Simulation summary

| formula | space group | system | functional | ionization potential [eV] |
|---|---|---|---|---|
| GaBP2 | P3m1 | (11-20) surface, 7.0 Å film | MS0 | 5.6 |
| Mg2SnSiP4 | I-4 | (100) surface, 11.6 Å film | PBEsol | 5.1 |
| SbS2 | - | nanosheet | r2SCAN+D4 | 5.0 |
| (010) orthorhombic ordered Mg0.5Cd0.5O surface | Pmmn, No. 59 | 9.0 Å film | r2SCAN+rVV10 | 5.2 |
| CdCo2F6 | P-31m | (10-10) surface, 4.5 Å film | r2SCAN | 5.5 |
| KLi2SbSe4 | I-42m | (100) surface, 3.5 Å film | LDA | 5.7 |
| (110) M-yttrium tantalate surface | C2/c, No. 15 | 4.7 Å film | HSEsol | 7.4 |
| Mg2Cd3S2Se3 | Cm | (010) surface, 4.2 Å film | MS-B86bl | 6.1 |
| monoclinic ordered W0.4Mo0.6Se2 | Cm, No. 8 | nanosheet, 1 layer | LDA | 5.5 |
| (110) tetragonal RbScO2 surface | I-42d, No. 122 | 6.3 Å film | r2SCAN+D3(BJ) | 4.5 |
| Sr2Ca2Bi2S | I4/mmm | (100) surface, 10.3 Å film | HSE06 | 3.4 |
| (100) tetragonal Rb2K2OBr2 surface | I4/mmm, No. 139 | 10.3 Å film | r2SCAN+D4 | 2.6 |
| trigonal silver aluminum diselenide (AgAlSe2) | P3m1, No. 156 | (11-20) facet, 5.6 Å film | mTASK | 5.7 |
| CaGeO3 perovskite | Pnma | (100) surface, 10.6 Å film | r2SCAN | 6.6 |
| (001) orthorhombic KZrF5 surface | Immm, No. 71 | 9.1 Å film | PBEsol | 9.5 |
| triclinic ScSe2 | P-1, No. 2 | nanosheet, 3 layers | rVV10 | 6.1 |